## Ru(0001), with a full layer of H in fcc hollows, surface Ru atom (bonded to 2 H and 9 Ru; 0.1 Å below the adsorbate-free surface's top heavy atom) beside reacted NH (turned into NH2 (with H from the slab, on Ru)), coverage 0.99 per nm²
r2SCAN+rVV10 results
remark: other products may be lower
shortest bond length Ru-H: 1.89 Å
longest bond length Ru-H: 1.90 Å
shortest bond length Ru-Ru: 2.53 Å
longest bond length Ru-Ru: 2.70 Å